Calculated properties

Within rev-vdW-DF2, the reaction CH3C(CH2)CHC(CH3)CH2O* → dmpd* + O* on Ru(0001) (dmpd: 2,4-dimethylpentadienyl) (remark: this method missed its lab check) is found to have an E_a from the adsorbed reactant of 0.71 eV.
Within RPBE//rev-vdW-DF2, the reaction MoO2(acac)* → MoO(acac)* + O* on Mo(110) (acac: acetylacetonate) (remark: the barrier may be too low, as DFT didn't follow the whole path; the top lies below the separated reactants or products) is found to have an E_a from the adsorbed reactant of -0.18 eV.